Computed values

MACE-MPA-0 (machine-learned potential) gives orthorhombic CuPSe (space group Pnma, orthorhombic) a formation energy of -0.1 eV per atom.

r2SCAN+D3(BJ) gives monoclinic SbScSe2Te (space group Cm, monoclinic) a formation energy of -1.0 eV per atom.

GGA-PBEsol predicts that tetragonal BrIKRb (space group P4/mmm, tetragonal) has a formation energy of -1.7 eV per atom.

r2SCAN+SOC gives tetragonal Pt4RhTa5 (space group P4/mmm, tetragonal) (remark: doubtful: it includes the strain energy of another functional's geometry) a formation energy of -0.6 eV per atom.

LDA gives hexagonal AlCN2Ti4 (space group P63/mmc, hexagonal) (remark: doubtful: it includes the strain energy of another functional's geometry) a formation energy of -1.5 eV per atom.

r²SCAN gives In2GaTe3 (space group C2/m) a formation energy of -0.3 eV per atom.

GGA-PBEsol gives TiNi2Si2 (space group P4/nmm) a formation energy of -0.7 eV per atom.

PET-MAD-S 1.6 (machine-learned potential) gives monoclinic Ba6CaMg4Sr5 (space group C2/m, monoclinic) a formation energy of 0.0 eV per atom.

MS0 predicts that a two-dimensional (2D) nanosheet of rhombohedral I6Li2Se (space group R-3, rhombohedral) (1-layer-thick film) (remark: doubtful: it includes the strain energy of another functional's geometry) has a formation energy of -0.7 eV per atom.

r²SCAN predicts that HfPd5Al (space group P4/mmm) has a formation energy of -0.8 eV per atom.

r²SCAN predicts that monoclinic CrP8Ti (space group C2, monoclinic) (remark: doubtful) has a formation energy of -0.4 eV per atom.

r2SCAN+rVV10 predicts that rhombohedral HfNi2Ti (space group R-3m, rhombohedral) has a formation energy of -0.4 eV per atom.

rVV10 predicts that a two-dimensional (2D) nanosheet of monoclinic Ga5InSSe5 (space group Cm, monoclinic) (1-layer-thick film) has a formation energy of -0.5 eV per atom.

rev-vdW-DF2 predicts that monoclinic Ga8S3Te5 (space group Pm, monoclinic) has a formation energy of -0.4 eV per atom.

HSE gives hexagonal CoFeSi (space group P-62m, hexagonal) (remark: doubtful: it includes the strain energy of another functional's geometry) a formation energy of -0.2 eV per atom.

r²SCAN predicts that cubic CoGaMnPt (space group F-43m, cubic) (remark: doubtful: it includes the strain energy of another functional's geometry) has a formation energy of -0.5 eV per atom.

SevenNet-0 (machine-learned potential) predicts that Rh2Co5RuNi4 (space group Cm) has a formation energy of 0.1 eV per atom.

SCAN+rVV10 predicts that tetragonal BCuHg2S4 (space group I-4, tetragonal) (remark: doubtful: it includes the strain energy of another functional's geometry) has a formation energy of -0.3 eV per atom.

HSE gives a two-dimensional (2D) nanosheet of monoclinic BrCoS (space group C2/m, monoclinic) (1-layer-thick film) (remark: doubtful: it includes the strain energy of another functional's geometry) a formation energy of -0.6 eV per atom.

GGA-PBEsol predicts that orthorhombic NSc3Zn (space group Imma, orthorhombic) has a formation energy of -1.1 eV per atom.

GAM predicts that tetragonal Mg3Ni4Sc (space group P4/mmm, tetragonal) (remark: doubtful: it includes the strain energy of another functional's geometry) has a formation energy of -0.2 eV per atom.

r²SCAN predicts that monoclinic C2OZr4 (space group C2/m, monoclinic) has a formation energy of -1.5 eV per atom.

MACE-MPA-0 (machine-learned potential) predicts that tetragonal Ga7N2P5 (space group I-4m2, tetragonal) has a formation energy of -0.3 eV per atom.

GGA-PBEsol predicts that orthorhombic Ag21Al2Sn (space group Immm, orthorhombic) has a formation energy of 0.0 eV per atom.

r²SCAN predicts that K4OBr2 (space group I4/mmm) has a formation energy of -1.7 eV per atom.

r2SCAN+rVV10 predicts that Mo2STe3 (space group Pmn21) has a formation energy of -0.5 eV per atom.

HSE gives tetragonal LaMgRhSi2 (space group I-4m2, tetragonal) (remark: doubtful: it includes the strain energy of another functional's geometry) a formation energy of -0.8 eV per atom.

PET-MAD-S 1.6 (machine-learned potential) predicts that orthorhombic BaGaZn (space group Pnma, orthorhombic) has a formation energy of -0.4 eV per atom.

GGA-PBEsol predicts that orthorhombic MgTe2Zn (space group Pmn21, orthorhombic) has a formation energy of -0.6 eV per atom.

MACE-MPA-0 (machine-learned potential) predicts that tetragonal AgAlMg2S4 (space group I-42m, tetragonal) has a formation energy of -1.1 eV per atom.

r²SCAN gives tetragonal In4IrSc5 (space group P4/mmm, tetragonal) a formation energy of -0.7 eV per atom.

r2SCAN+rVV10 gives monoclinic In2Ni2Sr (space group C2/m, monoclinic) a formation energy of -0.3 eV per atom.